Computed values

Ca2RhO4 [Pbam] by r2SCAN meta-GGA => magnetic moment per atom 0.14 Bohr magnetons per atom
LiNpVO6 [P-1] by r2SCAN+U => magnitude of the V quadrupole coupling constant 1.74 MHz, highest NQR transition frequency for V 0.370 MHz
Ca2NbN3 [C2/c] by r2SCAN meta-GGA => number of 4d electrons per niobium atom in filled states 3.0, DOS-weighted average of E − E_VBM over occupied Nb 4d states -3.03 eV, number of 2p electrons per nitrogen atom in filled states 4.4, DOS-weighted average of E − E_VBM over occupied N 2p states -2.02 eV
Hf3PtAl3Si2 [P-62m] by r2SCAN meta-GGA => total DOS at the Fermi energy calculated with SOC 0.62 per eV per atom, SOC-corrected cohesive energy 5.57 eV/atom
RbLiZnH4 [P21/m] by r2SCAN meta-GGA => enthalpy of formation -0.29 eV/atom
YBr [R-3m] by HSE06 hybrid DFT => calculated minimum direct band gap 1.20 eV
Sc5Pt9Ge7 [P-6] by r2SCAN meta-GGA => number of 3d electrons per scandium atom in filled states 1.8, centroid of the occupied Sc 3d PDOS (E_F = 0) -2.42 eV, number of 5d electrons per platinum atom in filled states 9.0, centroid of the occupied Pt 5d PDOS (E_F = 0) -4.05 eV, number of 4s electrons per germanium atom in filled states 1.4, centroid of the occupied Ge 4s PDOS (E_F = 0) -9.77 eV
MgZrSe2 [P63/mmc] by r2SCAN meta-GGA => electron effective mass 0.66 m₀